When MgCoNi2C (P4/mmm) is calculated with GGA-PBEsol, the B<sub>0</sub> is 202 GPa. When cubic Ti<sub>3</sub>Ge (Pm-3m, no. 221) is calculated with GGA-PBEsol, the C44 is 95.59 GPa, the direction-averaged Drude plasma frequency is 3.781 eV, the product of resistivity and electron mean free path, averaged over directions is 10.59 10⁻¹⁶ Ω m² and the VRH Poisson's ratio is 0.344. We ran HSE on orthorhombic BaPtAu<sub>4</sub> (Cmmm, no. 65) and found that its DOS within ~0.4 eV of E<sub>F</sub> is 0.259 states/eV per atom, its Voigt–Reuss–Hill shear modulus is 38.10 GPa, its Hill-averaged Young's modulus is 101.6 GPa, its maximum zone-centre vibrational frequency of the computational cell is 167.8 1/cm, its formation energy referenced to the P6/mmm phases of BaPt<sub>5</sub> and BaAu<sub>5</sub> is -46.83 meV atom⁻¹ and its VRH Poisson's ratio is 0.333. We ran rVV10 on trigonal Mo<sub>2</sub>CrS<sub>2</sub>Se<sub>4</sub> (P3m1, no. 156) (remark: not the ground state; doubtful; without LO-TO splitting) and found that its top zone-centre optical mode is 428 1/cm. When Pb3Cd2S2Se3 (R3m) is calculated with r2SCAN+rVV10, the formation enthalpy is -0.7 eV per atom. We ran r²SCAN on tetragonal Ca<sub>8</sub>LiPd<sub>3</sub> (P422, no. 89) (remark: doubtful: the k-mesh, or the interpolation on it, may be too coarse) and found that its cell length a is 7.273 angstrom and its c is 6.623 angstrom. When BaZn4Si3 (P4/mmm) is calculated with PET-OMat-S (machine-learned potential), the Voigt–Reuss–Hill shear modulus is 42.20 GPa, the Hill-averaged Young's modulus is 103.8 GPa, the C11 is 110.7 GPa, the C12 is 42.80 GPa, the C13 is 37.87 GPa and the C33 is 117.6 GPa. We ran rSCAN on Rb2ZnGeTe4 (I-42m) and found that its volume is 35 Å3/atom. When tetragonal Hf<sub>3</sub>TiRh<sub>2</sub> (P4mm, no. 99) (-2.25% biaxial strain in the (001) plane, other dimensions held) is calculated with HSE, the calculated band gap is 0.0 eV. We ran r²SCAN on rhombohedral CoPt<sub>3</sub>Al<sub>4</sub> (R3, no. 146) and found that its volume is 14 Å3/atom. We ran PBEsol+U on rhombohedral BiCrF<sub>6</sub> (R-3, no. 148) and found that its volume is 14 Å3/atom. When orthorhombic NbV<sub>5</sub> (Cmmm, no. 65) is calculated with r²SCAN, the DOS within ~0.2 eV of E<sub>F</sub> is 1.592 states/eV per atom, the direction-averaged Drude plasma frequency is 6.443 eV and the product of resistivity and electron mean free path, averaged over directions is 4.785 10⁻¹⁶ Ω m².